DFT results

With r²SCAN+rVV10, we obtain for Ir(001) on SrO(110) (rock salt structure) a metal–substrate distance of 2.41 Å.